- grain-boundary diffusion of S along the (10-13)[1-210] symmetric tilt boundary of hcp Ru: DFT-r2SCAN (remark: this method missed its lab check) Em of the substitutional S–Ru vacancy pair along [1-210] 1.66 eV, Em of the substitutional S–Ru vacancy pair along [30-3-2] 3.31 eV, Em(S_i) along [1-210], interstitial or interstitialcy 1.98 eV, Em(S_i) along [30-3-2], interstitial or interstitialcy 3.41 eV